Computed values

formula, symmetry, method, remark, result
CuAgF2, Pmma, LDA, -, density of states within about 0.2 eV of the Fermi level 0.776 states/eV per atom
Zr3PdSi3 (zirconium palladium silicide), "C2/m, monoclinic", MACE-MPA-0 (machine-learned potential), -, formation energy -0.94 eV/atom
Ga2Al4Sb3As3, "P3m1, trigonal", GAM, -, shear modulus (Hill average) 33.58 GPa; Young's modulus (Hill average) 82.07 GPa; elastic constant C11 98.36 GPa; elastic constant C12 29.00 GPa; elastic constant C13 18.53 GPa
LaIn2BiSe4 (lanthanum indium bismuth selenide), "P2/m, monoclinic", AM05, doubtful: it includes the strain energy of another functional's geometry, formation energy -0.86 eV/atom